Simulation summary

Task: estimate the r2SCAN-D4//ωB97X-D3(BJ) result for the gas-phase reaction HfCl4 + cyclo[OSiH2OSiH2] → Hf(OSiH2OSiH2Cl)Cl3 (second reactant: a molecular model of a siloxane ring of two Si; surface modeled: silica) (remark: not checked against measurements).
Answer: activation enthalpy at 298 K relative to the separated reactants on the singlet surface -45.6 kJ mol⁻¹

Task: estimate the HSE06 on r2SCAN geometries result for an In atom (with a share of the trapped electrons; neighbours O at 2.06, 2.20, 2.25 and 2.38 Å; nearest metal In at 2.92 Å; 1.62 Å from the defect) at an O vacancy holding one H (charge -1; as H on metal; the missing O was bonded to 3 In and 1 Ga; nearest metals In at 1.6 Å, In at 1.7 Å, In at 2.5 Å, In at 3.3 Å and In at 3.4 Å) in amorphous mixed oxide of indium, gallium and zinc in the atomic proportions 4:1:1 (remark: such values missed their lab check, which had only other elements; a learned potential made the glass; it may ionize in a larger cell; metals trap two of the electrons, and in HSE06 such forms are almost never as stable as charge +1).
Answer: nuclear quadrupole interaction constant C_Q(¹¹⁵In) -285 MHz and quadrupole asymmetry parameter η 0.36

Q: What does HSE06 give for interstitial O in amorphous In-Ga-Zn-O with an In:Ga:Zn atomic ratio of 1:3:2 (at a site where it rests at charge 0 as a peroxide ion, with O bonded to Zn at 1.98 Å, Zn at 2.07 Å, and O bonded to Ga at 1.85 Å, Ga at 2.13 Å) (remark: a learned potential made the glass; not checked against measurements, and a related check on crystals missed; the RPA puts such levels lower in energy; one site in one model; includes a lasting rearrangement of the glass)?
A: The transition level ε(0/−2) measured down from the CBM is 1.14 eV.

Task: estimate the ωB97M-V//r2SCAN+rVV10 result for acetic acid adsorbed on hydroxylated wurtzite ZnO(10-10), with 3.0 terminal OH, 3.0 bridging OH and 3.0 H2O per nm² (coverage 0.75 per nm², reacted: split into C2H3O2 (on Zn) and H (on O), 1 O-H bond opened) (remark: not checked against measurements; other products may be lower).
Answer: E_ads for reactive adsorption from the gas phase (negative if exothermic) -1.12 eV

Task: estimate the r2SCAN-D4//ωB97X-D3(BJ) result for the gas-phase dissociative electron attachment e⁻ + SeH(OiPr) → Se(OiPr) + H⁻ (remark: not checked against measurements).
Answer: thermochemical threshold at 0 K 2.17 eV

Task: estimate the r2SCAN result for InCuPt2 in P4/mmm, #123.
Answer: a-axis lattice constant 4.0411 angstrom and unit-cell parameter c 3.7763 angstrom

Task: estimate the B3LYP-D4/C-PCM result for the transition state in the aqueous cleavage of the Si-C bond of Si(CH3)2(OH)-CH3 (a cluster model of a low-k organosilicate) by F⁻ (3 further explicit waters, etchant at 1 mol/L, direct path with no adduct; at this point: Si-F forms, Si-C breaks and H transfer).
Answer: Si(central)–C(leaving) bond length 2.529 angstrom, unsigned wavenumber of the imaginary mode 975 1/cm, Si-F distance (forming bond) 1.726 angstrom and ∠(incoming group···central atom–leaving group) 169 degrees

Task: estimate the r2SCAN result for wurtzite AlN with Gd on 16.7% of the cation sites ((0001) film at -2% biaxial strain, one quasi-random Al40Gd8N48 cell) (remark: the same calculation in r2SCAN+rVV10 missed its lab check).
Answer: thickness-mode electromechanical coupling coefficient kt² 3.8 %

Task: estimate the DD-r2SCAN result for a C dopant on a N site (C_N) in w-AlN (net magnetization 0 μB (q = +3), 1 μB (q = +2)) (remark: one charge is never the lowest (negative U); a lower electronic state was found; the spin is unsure).
Answer: configuration coordinate displacement ΔQ for the +3/+2 transition 2.36 amu^½ Å and maximum ionic displacement between the +3 and +2 charge states 0.36 angstrom

Q: What does transition-state theory on HSE06-D3(BJ)//r2SCAN+rVV10 give for the reaction HfCl4 → HfCl3* + Cl* (dissociative adsorption) on bare α-quartz SiO2(0001), closed by siloxane bridges (1.44 nm² simulation cell) (remark: r2SCAN+rVV10 missed its lab check on barriers; a lower path may exist; may be largely strain; the saddle may be that of another motion)?
A: The log10(k/s⁻¹) from the adsorbed state at 300 °C is -23.1 and the log10(k/s⁻¹) from the adsorbed state at 400 °C is -17.9.

Q: What does HSE06 on r2SCAN geometries give for a Zn atom (neighbours O at 1.93, 1.93, 1.94 and 2.05 Å; H at 1.69 Å; nearest metal Zn at 2.74 Å; 1.69 Å from the defect) at interstitial H (charge 0; as H on metal; nearest metals Zn at 1.7 Å, In at 2.1 Å, Zn at 2.6 Å, In at 2.8 Å and In at 3.0 Å) in amorphous mixed oxide of indium, gallium and zinc in the atomic proportions 2:1:1 (remark: a learned potential made the glass; the structure isn't a minimum in HSE06; this form is never the stable one in HSE06)?
A: The atomic s spin population ρ_s in the PAW sphere is -0.011 electrons, the l = 1 projected spin population in the atom's PAW augmentation sphere is -0.005 electrons and the d-projected spin population within the atomic PAW sphere is 0.094 electrons.

Task: estimate the r2SCAN result for polar orthorhombic (Pca21) Hf0.5Zr0.5O2 with Ca on 3.12% of the cation sites and compensating vacancies on 1.56% of the O sites (clamped to the polar phase's (001) plane at -3% biaxial strain, in its own lowest orientation, one quasi-random Zr16Hf15CaO63 cell) (remark: not checked against measurements).
Answer: shortest lattice parameter of the pseudocubic cell 4.904 angstrom, intermediate edge length of the pseudocubic cell 5.111 angstrom and longest pseudocubic lattice parameter 5.329 angstrom

Task: estimate the r2SCAN on HSE06 geometries result for a Co dopant on a Ga site (Co_Ga) in ZnGaInO4 in P2/m, #10 (Ga and Zn ordered in rows, charge +1, spin 3/2, about Cs symmetry, nucleus: O with 1 Co at 1.86 Å, 2 Zn at 2.01 Å and 1 Ga at 2.16 Å, 1.86 Å from the atom with the most spin) (remark: the ground state is unsure; in a test radical the isotropic part was over 25% off the all-electron value).
Answer: isotropic part of the ¹⁷O hyperfine tensor -19.6 MHz and ¹⁷O axial hyperfine parameter b with A∥ = a + 2b 5.08 MHz

Q: What does HSE06 give for an O vacancy with added H near the interface of Al2O3 on GaN(0001) (0.8 Å into the amorphous Al2O3 from interface 1, the Ga face, (0001), of GaN against Al2O3) (remark: one site in one model; not checked against measurements)?
A: The binding energy (positive if bound) relative to interstitial H 5.1 Å into the amorphous Al2O3 (Fermi level at the CBM of GaN) is 0.19 eV.

Task: estimate the optB88-vdW//rev-vdW-DF2 result for H2O* + O* → 2 OH* on the Ir(211) surface (remark: the same calculation in rev-vdW-DF2 missed its lab check).
Answer: activation barrier from reactants adsorbed at infinite separation 0.33 eV

Task: estimate the harmonic transition-state theory on RPBE//rev-vdW-DF2 result for the reaction RuF5* + AlH2* → RuF4* + AlH2F* on Ru(0001) (remark: further bonds break past the saddle).
Answer: log₁₀(k_1/s⁻¹), forward step, per site with θ = 1 for each adsorbed reactant, T = 200 °C 9.7, log₁₀(k_1/s⁻¹), forward step, per site with θ = 1 for each adsorbed reactant, T = 300 °C 10.1, log₁₀(k_1/s⁻¹), forward step, per site with θ = 1 for each adsorbed reactant, T = 400 °C 10.4 and log10(k_rev/s⁻¹) at 300 °C, per site at unit coverages -9.8

Task: estimate the r2SCAN molecular dynamics result for the recoil ejection of SiF2 from the surface of initially bare Si(100), with buckled dimers (p(2×2)), then modified (added F: 8.5 per nm²) (kick along the outward normal to the group SiF2 as a whole, which has 2 Si-Si bonds to the surface and whose Si lies 1.49 Å below the highest atom, 1.18 nm² cell at 0 K, one trajectory after a recoil of 5.12 eV) (remark: may be off, as the trajectory didn't conserve energy well).
Answer: outward z-displacement of SiF2 at time 543.79 fs 3.50 angstrom

Q: What does HSE06 on r2SCAN geometries give for a Ga atom (neighbours O at 1.80, 1.81, 1.84 and 1.93 Å; nearest metal Zn at 3.07 Å; 4.36 Å from the defect) at an O vacancy (charge +1; the missing O was bonded to 2 Ga and 1 Zn; nearest metals Ga at 1.7 Å, Ga at 2.2 Å, Ga at 3.1 Å, Zn at 3.3 Å and Zn at 3.4 Å) in amorphous In-Ga-Zn oxide (In:Ga:Zn = 1:1:2) (remark: not checked against measurements; a learned potential made the glass; this method's Ga and In couplings were 30 to 70% too small in two measured radicals; the isotropic part lacks core polarization; this form is never the stable one in HSE06)?
A: The isotropic hyperfine coupling a_iso of gallium-69 is 89.0 MHz, the ⁶⁹Ga principal HFCC (smallest in magnitude) is 85.0 MHz, the intermediate-magnitude principal value of the ⁶⁹Ga hyperfine tensor is 85.0 MHz and the principal ⁶⁹Ga HFCC (largest in magnitude) is 97.0 MHz.

Q: What does r2SCAN+rVV10//rev-vdW-DF2 give for HI_ads → H_ads + I_ads on the (321) surface of molybdenum (remark: the same calculation in rev-vdW-DF2 missed its lab check; the saddle is mainly another motion than the bond's breaking)?
A: The activation energy from the adsorbed reactant is 0.11 eV and the transition-state energy referenced to the vapour-phase reactant is -0.96 eV.

Q: What does HSE06 on r2SCAN+rVV10 geometries give for anatase TiO2 with 1 Zr for Ti in 16 formula units (stress-free) (remark: the same calculation in r2SCAN+rVV10 missed its lab check; these methods wrongly put other TiO2 phases below rutile)?
A: The ΔE vs. rutile is -95.0 meV per formula unit.

Task: estimate the PBEsol result for polar orthorhombic (Pca21) Hf0.5Zr0.5O2 with S on 6.25% of the anion sites (0 GPa, Hf16Zr16O60S4 quasirandom supercell, single configuration) (remark: not checked against measurements).
Answer: calculated band gap E_g (counting any defect levels) 2.50 eV

Q: What does CCSD(T)//ωB97X-D3(BJ) give for gaseous InCl(NEtMe) (name: chloro(ethylmethylamido)indium) (remark: not checked against measurements; the ion is at best metastable)?
A: The adiabatic ionization energy (rearranged cation) is 6.95 eV.

Q: What does ωB97X-D3(BJ) give for the gas-phase insertion Pt(CH3)2(cod) + SiF2 → Pt(SiF2CH3)(CH3)(cod) (cod: 1,5-cyclooctadiene)?
A: The entropy of reaction at 298 K and 1 bar is -165.3 J/(mol K) and the zero-point energy correction to the reaction enthalpy is 6.4 kJ mol⁻¹.

Task: estimate the PBEsol on r2SCAN geometries result for an La atom dissolved interstitially in amorphous SiO2 (in charge state +2, E_F = (E_VBM + E_CBM)/2, averaged over the most favourable site per cell) (remark: not checked against measurements; a learned potential made the glass; charge or spin leaves the guest in some cells).
Answer: formation energy with μ_La = E(bulk La) -0.28 eV and incorporation energy relative to an isolated La atom -5.02 eV

Task: estimate the rev-vdW-DF2 result for CCCHCHCHCO on the (111) surface of copper (remark: this method missed its lab check).
Answer: E_form (ref. CH4(g), H2O(g), H2(g)) 9.84 eV

Task: estimate the RPBE//rev-vdW-DF2 result for CH3N(CH)CH2CH2N(CH3)CH3(ads) on CoAl(110) with Al/Co termination (remark: the same calculation in rev-vdW-DF2 missed its lab check; some starts fell apart, so it may be short-lived).
Answer: E_form (ref. CH4(g), NH3(g), H2(g)) 7.81 eV

Q: What does rev-vdW-DF2 give for the reaction AlClF2* → AlF2* + Cl* on Al-terminated Al3Ta(110) (remark: this method missed its lab check)?
A: The activation energy from the adsorbed reactant is 0.76 eV and the transition-state energy referenced to the vapour-phase reactant is -1.68 eV.

Q: What does ωB97M-V/SMD//B3LYP-D4 with no outer waters give for Co(OH)(H2O)5⁺ (aq) (octahedral, spin multiplicity 4)?
A: The cobalt–hydroxo Wiberg bond order (WBO) is 0.35, the smallest WBI between Co and a coordinated water molecule is 0.13 and the highest WBI among the Co–H2O bonds is 0.14.

Task: estimate the rev-vdW-DF2 result for CH3CCH* dissociation to CH3CC* + H* at the (0001) surface of cobalt.
Answer: carbon-hydrogen distance in the activated complex (bond being broken) 1.68 angstrom, ν_imag of the transition state (magnitude, slab frozen) 810 1/cm, Bader charge on the adsorbate in the transition state (net) -0.73 e and ΔZPE‡ (forward) -0.14 eV

Task: estimate the r2SCAN on HSE06 geometries result for W at an interstitial site (W_i) in α-Al2O3 (charge +1, spin 1/2, about Ci symmetry, nucleus: O with 4 Al at 1.86 to 2.22 Å and 1 W at 2.13 Å, 2.13 Å from the atom with the most spin, mean of 2 alike) (remark: in a test radical the isotropic part was over 25% off the all-electron value).
Answer: isotropic part of the ¹⁷O hyperfine tensor -6.48 MHz and ¹⁷O axial hyperfine parameter b with A∥ = a + 2b -5.95 MHz

Task: estimate the r2SCAN+rVV10 result for the band of the bend of OH bonded to two Hf (the lower in wavenumber of 2 such; 2 modes per cell) at the reacting site before the step O-H* + Hf(OMe)4 → O-Hf(OMe)3* + MeOH on hydroxylated monoclinic HfO2(-111), with 2.3 terminal OH and 2.3 bridging OH per nm² (1.3 nm² cell) (remark: such values missed their lab check in r2SCAN+rVV10).
Answer: harmonic vibrational frequency of the band's lowest mode 923 1/cm and position of the band's highest-lying mode in the harmonic approximation 943 1/cm

Task: estimate the r2SCAN ΔSCF on HSE06 geometries result for an Al atom (bonded to 3 O at 1.75 to 1.85 Å and 1 Al at 2.66 Å; 1.7 Å from the defect's centre; 4.6 Å into the amorphous Al2O3 from the interface at the Ga face (0001) of Al0.25Ga0.75N) at an O vacancy (charge 0; 4.8 Å into the amorphous Al2O3 from the interface at the Ga face (0001) of Al0.25Ga0.75N) in a stack of Al2O3 film on the Al0.25Ga0.75N(0001) substrate (remark: atoms' shifts narrowly missed their lab check; one small model of the interface; the glass has partly ordered; atoms move off their sites; the frozen core made Al's shifts 12% off in test molecules).
Answer: ΔE_B(Al 2p) relative to the same atom in the defect-free system -1.05 eV